{"compound": "Cd2STe", "space_group": "P3m1", "system": "Al substituting for Cd (next to 1 S and 3 Te), 25% Al", "method": "DFT-PBEsol", "remark": "doubtful", "relative change in mean atomic volume [%]": -2.103}
{"compound": "WZ gallium monoarsenide", "system": "Fe incorporated on the Ga sublattice (Fe_Ga), 25% Fe", "method": "DFT-PBEsol", "relative change in mean atomic volume [%]": -3.173}
{"compound": "Mo3CrN4", "space_group": "P-6m2", "system": "Mn substituting for Mo (site 2 of 2), 1 in 12", "method": "DFT-PBE", "remark": "doubtful", "relative change in mean atomic volume [%]": -0.722}
{"compound": "elemental tin", "space_group": "P6₃/mmc, No. 194", "system": "P at a substitutional site (P_Sn) (site 1 of 2), 3.12% P", "method": "DFT-PBEsol", "remark": "doubtful", "relative change in mean atomic volume [%]": -1.569}